At the DFT (PBE) level, KPt₃AlSi in P6̄m2, No. 187 shows an E_f of -0.65 eV atom⁻¹.
At the DFT (r2SCAN) level, RbPd₅TlTe₂ in P4/mmm, No. 123 shows a 300 K resistivity of 8-nm-wide square nanowires calculated with the r²SCAN functional of 29.5 μΩ·cm.
At the PBE, from the optical spectrum level, KCu₄P₂ in R3̄m, No. 166 (wavelength: 633, thickness: 10) shows a ħω_p (Drude) of 3.93 eV.
At the DFT (r2SCAN) level, SrPbO₃ (strontium metaplumbate) in Cmcm, No. 63 (temperature: 300) shows a maximum directional lattice thermal conductivity at 300 K from the Boltzmann transport equation with r2SCAN of 11.84 W/mK, a minimum over directions of the r2SCAN lattice thermal conductivity (LTC) at 300 K of 5.61 W/mK, a lattice thermal conductivity anisotropy κ_max/κ_min at 300 K (r2SCAN) of 2.1, a direction-averaged phonon thermal conductivity of the isotopically pure crystal at 300 K from the Boltzmann transport equation with r2SCAN of 8.37 W/mK, a mean ratio of phonon line width to phonon frequency at 300 K (DFT-BTE, r2SCAN) of 2.1 % and a phonon mean-free-path at a normalised accumulated thermal conductivity of 0.5 at 300 K (Peierls–Boltzmann equation, r²SCAN) of 24.1 nm.